Calculated properties

gas-phase ligand exchange Rh(cod)Cp + AlCl3 → Rh(cod)Cl + AlCpCl2, cod: 1,5-cyclooctadiene by ωB97X-D3(BJ) -> S(TS) − ΣS(isolated starting reactants) at 298 K and 1 bar for step 1 of 2 on the singlet path -193.6 J/(mol K), ZPE(TS) − ΣZPE(separated reactants) for step 1 of 2 on the singlet path 1.9 kJ/mol
low-density amorphous InGaZnO$_4$ (5.53 g/cm³), Ga atom (bonded to 4 O; 2.08 Å from the defect) at an O vacancy (charge +2; the missing O was bonded to 1 In, 2 Ga and 1 Zn; nearest metals Ga at 2.1 Å, Ga at 2.2 Å, In at 2.5 Å, Zn at 2.8 Å and Ga at 3.7 Å) by r2SCAN meta-GGA (remark: not checked against measurements; a learned potential made the glass; without the cell's charged background, about 0.2 eV higher per unit of positive charge; with the core hole its sign may differ) -> initial-state ΔBE(Ga 1s) vs. the Ga mean in the defect-free film 0.57 eV, initial-state Ga 1s core-level binding energy shift relative to the same atom in the defect-free structure 0.19 eV
gaseous SnCl3(NHtBu), name: (tert-butylamido)trichlorotin by ωB97M-V//ωB97X-D3(BJ) (remark: the ion is at best metastable) -> ΔE$_{relax}$ (cation, neutral geometry → cation geometry) -0.70 eV
amorphous InGaZnO_x (In/Ga/Zn molar ratio 2/2/1), Ga atom (bonded to 4 O at 1.81 to 1.95 Å), defect-free, quenched sample 6 by HSE06 on r2SCAN geometries (remark: such values missed their lab check; a learned potential made the glass) -> NQCC C_Q for Ga-71 -21.6 MHz
reaction Ru(dmbd)(CO)3* + O* → Ru(CH3C(CH)C(CH2)CH3)(CO)3* + OH* on Ru(10-15), dmbd: 2,3-dimethylbutadiene by optB88-vdW//rev-vdW-DF2 (remark: this method puts whole depositions too far uphill) -> surface reaction energy ΔE, each adsorbate in its own cell -1.09 eV
YReB4 (space group Pbam), r2SCAN structure, axes c < a < b by LAK + Boltzmann transport with a constant mean free path (remark: not checked against measurements) -> transverse Lorentz-force magnetoresistance Δρ/ρ (mean over three axes, B × MFP = 100 T nm) 2.5 %, transverse Lorentz-force magnetoresistance Δρ/ρ (mean over three axes, B × MFP = 1000 T nm) 62 %, longitudinal orbital magnetoresistance Δρ/ρ at Bℓ = 100 T nm, averaged over three axes 0.85 %, longitudinal orbital magnetoresistance Δρ/ρ at Bℓ = 1000 T nm, averaged over three axes 16 %
bare Mo(110) versus 4H-SiC(0001), with one OH on each top Si atom, initial uptake of MoCl5 after the inhibitor (dimethylamino)trimethylsilane (100 Pa; a layer with a one-molecule gap in each cell wherever it stays), precursor at 10 Pa by transition-state theory on optB88-vdW//r2SCAN+rVV10 (no better than guessing on published processes) (remark: r2SCAN+rVV10 missed its lab check on sticking probabilities; first steps on ideal surfaces, not a film's selectivity; this approach missed its lab check on selectivity; uptake on Mo(110) may be too high; uptake on hydroxylated SiC may be too high) -> orders of magnitude in uptake-rate ratio, Mo(110) over hydroxylated SiC, at 250 °C 7.3, orders of magnitude in uptake-rate ratio, Mo(110) over hydroxylated SiC, at 400 °C 7.1, orders of magnitude in uptake-rate ratio, Mo(110) over hydroxylated SiC, at 550 °C 6.9
interstitial Te inside the layer in free-standing monolayer 2H-MoTe2 by r2SCAN+rVV10 + SOC (remark: the same atoms are lower as another defect; an unsure charge correction; such values missed their lab check) -> trap level E$_t$ − E$_v$ (-1/-2) 1.64 eV, trap depth E$_c$ − E$_t$ (-1/-2) -0.60 eV, defect level ε(-1/-2) with respect to the vacuum level -3.31 eV
the reaction MoO2Br2* → MoO2Br* + Br* on Mo(110) precovered with 10.7 O per nm², 1.12 nm² cell by rev-vdW-DF2 (remark: this method missed its lab check on clean surfaces' barriers; the layer rearranges into a higher form than its reference, and a lower one may exist; it may split as it lands; the layer has a lower arrangement that the search missed; the barrier may be too high, as the path starts above the reactants' lowest state) -> activation energy (E$_a$) relative to the adsorbed reactant state 0.67 eV
aqueous conversion of [Ta(C2H4NO2)(OH)4] (distorted octahedral, singlet, ligand bound by 1 O on N and 1 carbonyl O, protonated at amide N) to [TaO(C2H4NO2)(OH)2(H2O)] (octahedral, singlet, ligand bound by 1 O on N and 1 carbonyl O, protonated at amide N), balanced by liquid water; ligand, in any protonation state: acetohydroxamate by r2SCAN-D4/SMD//B3LYP-D4 with no outer waters (remark: not checked against measurements) -> Gibbs energy change under standard-state conditions at 25 °C 7.0 kJ/mol
the reaction Co(CH3C(O)CHC(CH2)O)(acac)2* → Co(acac)2* + CH3C(O)CHC(CH2)O* on Si-terminated CoSi2(111), acac: acetylacetonate by harmonic transition-state theory on rev-vdW-DF2 (remark: this method missed its lab check on barriers; no saddle, as the path falls straight to the products) -> 300 °C reverse rate constant per site at unit coverages, log10(k/s⁻¹) 8.5
wurtzite gallium nitride (space group P6$_3$mc), H interstitial defect, charge +1, no free-carrier scattering, 1e20 defects/cm³, averaged over directions by r2SCAN + T-matrix and Boltzmann transport (remark: this method missed its lab check on dopants that give free carriers; the defect's scattering is probably a little low; rough, as an atom is too loosely held to be harmonic) -> k$_L$ (T = 300 K, boundary scattering length 20 nm) 16.2 W/(m K), k$_L$ (T = 300 K, boundary scattering length 100 nm) 34.7 W/(m K), k$_L$ (T = 300 K, boundary scattering length 1000 nm) 60.4 W/(m K)